Computed values

tetragonal Zn2PdZr3 in P4mm, #99 by DFT (r2SCAN) → mean Bader basin volume (Zr) 17.5 Å³, mean Bader basin volume (Pd) 20.6 Å³, mean Bader basin volume (Zn) 18.6 Å³
LiIn2AsSe2 in I-4m2 by r²SCAN+rVV10 → mean Bader basin volume (Li) 3.7 Å³, mean Bader basin volume (In) 22.2 Å³, mean Bader basin volume (As) 32.2 Å³, mean Bader basin volume (Se) 39.5 Å³
orthorhombic Co2YCP in Cmcm, #63 by DFT (r2SCAN) → mean Bader basin volume (Y) 12.9 Å³, mean Bader basin volume (Co) 10.9 Å³, mean Bader basin volume (C) 11.9 Å³, mean Bader basin volume (P) 16.0 Å³
tetragonal Cu2RhMg in I-4m2, #119 by DFT (r2SCAN) → mean Bader basin volume (Mg) 5.1 Å³, mean Bader basin volume (Rh) 20.2 Å³, mean Bader basin volume (Cu) 13.9 Å³
tetragonal PtIr2Fe in I-4m2, #119 by DFT (r2SCAN) → mean Bader basin volume (Fe) 9.2 Å³, mean Bader basin volume (Ir) 15.6 Å³, mean Bader basin volume (Pt) 15.8 Å³
orthorhombic LS2 in Pbcn, #60 by DFT (r2SCAN) → mean Bader basin volume (Li) 3.1 Å³, mean Bader basin volume (Si) 2.8 Å³, mean Bader basin volume (O) 17.5 Å³
rhombohedral PdCo2V in R-3m, #166 by DFT (r2SCAN) → mean Bader basin volume (V) 9.6 Å³, mean Bader basin volume (Co) 12.2 Å³, mean Bader basin volume (Pd) 15.3 Å³
tetragonal PdZrSc4 in P4/mmm, #123 by DFT (r2SCAN) → mean Bader basin volume (Sc) 16.8 Å³, mean Bader basin volume (Zr) 34.5 Å³, mean Bader basin volume (Pd) 29.6 Å³